Calculated properties

| Formula | Symmetry | Case | Theory | Calculated band gap [eV] |
|---|---|---|---|---|
| Co<sub>2</sub>Pd<sub>2</sub>Ni<sub>3</sub> (110) surface | Imm2 | slab thickness = 10.4 Å | DFT (PBEsol) | 0.00 |
| GaAl<sub>3</sub>P<sub>3</sub>As | - | (11-20) film, roughly 10 angstroms thick, using the ordered phase's crystallographic axes, outermost arsenic atoms replaced by antimony | HSE06 hybrid DFT | 2.20 |
| Mg2CdHgTe2Se2 | P1 | - | PBEsol+D3 | 0.96 |
| Hf<sub>3</sub>Ti<sub>2</sub>S<sub>10</sub> | C2/m | sheet, layer number N = 1 | HSE06+D3(BJ) | 1.37 |
| YTiCu<sub>5</sub>Pd | Pmm2 | - | WC | 0.00 |
| MgCN<sub>2</sub> | - | (11-20) film, ~8 Å thick, outermost Mg replaced by Zn | EV93 | 3.27 |
| CsLiCu2Br4 | I222 | (100) surface, 9.8 Å film | HSE06 hybrid DFT | 4.04 |
| monoclinic WMo2ReS8 | Cm | - | r²SCAN+D3(BJ) | 0.00 |